DFT results

As measured, SnI4 (Pa-3) has a formation enthalpy of -215.3 kJ/mol. At the rev-vdW-DF2 level, SnI4 (P-43m) shows an E_f of -0.3 eV/atom.
According to r2SCAN meta-GGA, RbAgF2 (Pmmn) has a crystallographic density Dx of 5.41 g/cm^3 and a cohesive energy Ec of 3.31 eV/atom.
At the PBEsol, of the electrons alone, at long wavelengths level, InVO4 (I41/amd) shows a refr. index of 2.209 and a birefringence magnitude of 0.142.
According to r2SCAN+rVV10, Bi2TeCl (R-3m) has an E_f of -0.5 eV/atom.
According to Boltzmann equation in r2SCAN+rVV10, Tm(OH)2Cl (P21/m) has an average κL at 300 K (BTE, r2SCAN) of 5.56 W/m·K, a worst-direction phonon thermal conductivity kph at 300 K (Boltzmann transport, r2SCAN) of 2.78 W/m·K, a fractional contribution of intermode tunnelling to κph at T = 300 K from the phonon Boltzmann equation in r2SCAN of 5 %, a mean phonon Γ/ω (r2SCAN+vdW, 300 K) of 5.0 % and a κL,max/κL,min (r2SCAN+vdW, 300 K) of 3.1.
At the r2SCAN meta-GGA level, Lu2CdO2Br4 (P-3m1) shows a highest zone-centre vibrational wavenumber excluding the longitudinal-optical (LO) shift of 544 1/cm, a wavenumber of the most intense Raman band in the 120–400 cm⁻¹ region of 150 1/cm, a scattering efficiency S of the strongest band at Raman shifts from 120 to 400 cm⁻¹ of 207.8 10⁻⁹ per cm and steradian, a total Raman dS/dΩ (non-LO modes, 120–400 cm⁻¹) of 234.8 10⁻⁹ per cm and steradian and an area of the dominant Raman band in the 120–400 cm⁻¹ window normalised to the whole-spectrum area of 41 %.
According to r2SCAN meta-GGA, Cs3NaGe4 (Cmcm) has an average volume per atom of 40 Å^3/atom.
According to r2SCAN+rVV10, Ag3SbSe3 (R3c) has a crystallographic density Dx of 6.73 g/cm^3, an energy relative to competing phases of 23 meV/atom and a cohesive energy Ec of 3.08 eV/atom.
When AgI (iodyrite, P63mc) is measured, the size of the birefringence is 0.01 (single crystal, at 589 nm). When AgI (phase not stated) is measured, the refractive index is 2.22. At the r2SCAN, of the electrons alone, at long wavelengths level, AgI (Cm) shows a refr. index of 2.329 and a birefringence magnitude of 0.157.
According to an independent-particle absorption spectrum (r2SCAN+rVV10, shifted to HSE06's gap), KLiBe2F6 (I4) (gap: HSE06, wavelength: 589, thickness: 500) has a computed absorption onset relative to the band gap of 0.37 eV, a refractive index at a wavelength of 589 nm of 1.31 and a 589 nm birefringence of 0.003.
According to r2SCAN meta-GGA, ScZrGaN (P63mc) has a net magnetic moment μ of 0.0 μ_B/atom.
At the r2SCAN meta-GGA level, TiVSi4 (F222) shows an average volume per atom of 13 Å^3/atom.